DFT results

Formula, Case, Functional, Remark, Result
rutile-structured TiO2, "stress-free, space group P42/mnm, the ideal rutile cell's axes a ≤ b", LDA, this method missed its lab check, a-axis lattice constant 4.552 Å; lattice parameter b 4.552 Å; length of lattice vector c 2.919 Å; unit-cell volume per formula unit (V/Z) 30.24 Å^3
"Al0.75Sc0.25N with 16.7% cation-site Ga doping in the layered-hexagonal (h-BN-type) phase, layers held planar", "ε_xx = ε_yy = -1% referred to the wurtzite phase's (0001) plane, one SQS realization, Al28Sc12Ga8N48", PBEsol, not checked against measurements, a-axis lattice constant 3.200 Å; unit-cell dimension along the c axis 4.603 Å